First-principles data

PBEsol gives LaSn2 (Cmce) a calculated density of 7.327 g cm⁻³, a mean nearest-neighbour (NN) spacing of 3.145 Å, a lattice parameter a of 6.383 Å, a b of 6.489 Å, a cell parameter along the c axis of 16.47 Å and a d_avg (Sn site to first-shell neighbours) of 3.345 Å.
When Cs2SnCl6 (Fm-3m) is measured, a = 10.37 Å (K2PtCl6 type (J1_1)). PBEsol predicts that vacancy-ordered double perovskite Cs2SnCl6 (Fm-3m) has a calculated density of 3.579 g cm⁻³, a mean nearest-neighbour (NN) spacing of 2.720 Å, a lattice parameter a of 10.35 Å and an avg. NN distance at the Sn site (6 neighbors) of 2.451 Å.
PBEsol gives ZnSb2 (Pa-3) a calculated density of 7.139 g cm⁻³, a mean nearest-neighbour (NN) spacing of 2.733 Å, a lattice parameter a of 6.599 Å and an avg. NN distance at the Zn site (6 neighbors) of 2.733 Å.
r2SCAN+rVV10 gives Sr2BiTaO6 (Pmm2) a calculated density of 6.636 g cm⁻³, a mean nearest-neighbour (NN) spacing of 2.095 Å, a lattice parameter a of 3.972 Å, a b of 7.722 Å, a cell parameter along the c axis of 5.394 Å and an avg. NN distance at the Sr site (6 neighbors) of 2.686 Å.
PBEsol predicts that CaSc2TiO6 (Imm2) has a calculated density of 3.780 g cm⁻³, a mean nearest-neighbour (NN) spacing of 1.961 Å, a lattice parameter a of 5.689 Å, a b of 8.026 Å, a cell parameter along the c axis of 5.270 Å and an avg. NN distance at the Ca site (5 neighbors) of 2.343 Å.
PBEsol gives H2NbBiO6 (R-3) a calculated density of 6.992 g cm⁻³, a mean nearest-neighbour (NN) spacing of 1.557 Å, a lattice parameter a of 4.736 Å, a cell parameter along the c axis of 14.67 Å and an avg. NN distance at the H site (3 neighbors) of 1.431 Å.
PBEsol gives Ca2TeO5 (C2/c) a calculated density of 4.680 g cm⁻³, a mean nearest-neighbour (NN) spacing of 2.030 Å, a lattice parameter a of 11.99 Å, a b of 5.636 Å, a cell parameter along the c axis of 7.231 Å and a conventional unit-cell parameter β of 123.3 deg.
When CdSnAs2 (chalcopyrite, I-42d) is measured, the density is 5.72 g/cm³. r2SCAN gives CdSnAs2 (Aem2) a calculated density of 5.538 g cm⁻³, a mean nearest-neighbour (NN) spacing of 2.607 Å, a lattice parameter a of 8.678 Å, a b of 8.681 Å, a cell parameter along the c axis of 12.13 Å and an avg. NN distance at the Sn site (4 neighbors) of 2.639 Å.
PBEsol gives Pb2CGe (P-4m2) a calculated density of 8.499 g cm⁻³, a mean nearest-neighbour (NN) spacing of 2.474 Å, a lattice parameter a of 4.044 Å, a cell parameter along the c axis of 11.93 Å and a d_avg (Pb site to first-shell neighbours) of 2.462 Å.
In experiments on RuSi (P213), the density is 8.3 g/cm³ (cubic, T^4) and a = 4.707 Å (B20). PBE predicts that B20 RuSi has a calculated density of 8.088 g cm⁻³, a mean nearest-neighbour (NN) spacing of 2.393 Å, a lattice parameter a of 4.734 Å and an avg. NN distance at the Ru site (7 neighbors) of 2.544 Å.
PBEsol gives NaAuSe (P4/nmm) a calculated density of 7.908 g cm⁻³, a mean nearest-neighbour (NN) spacing of 2.856 Å, a lattice parameter a of 4.154 Å, a cell parameter along the c axis of 7.275 Å and an avg. NN distance at the Au site (12 neighbors) of 2.969 Å.
rev-vdW-DF2 gives Sn3CdSe4 (C2/m) a calculated density of 6.124 g cm⁻³, a mean nearest-neighbour (NN) spacing of 2.747 Å, a lattice parameter a of 5.967 Å, a b of 5.915 Å, a cell parameter along the c axis of 24.23 Å and a conventional unit-cell parameter β of 95.79 deg.